First-principles data

We ran the RPA on two polymorphs (on r2SCAN's orbitals) on orthorhombic Pd$_{3}$Te$_{2}$ (space group Cmcm, No. 63) and found that its RPA total-energy difference with respect to the other phase (positive if this one is higher) is 28 meV per atom.
When orthorhombic CaY$_{2}$O$_{4}$ (space group Pnma, No. 62) is calculated with the RPA on two polymorphs (on r2SCAN's orbitals), the RPA total-energy difference with respect to the other phase (positive if this one is higher) is -3 meV per atom.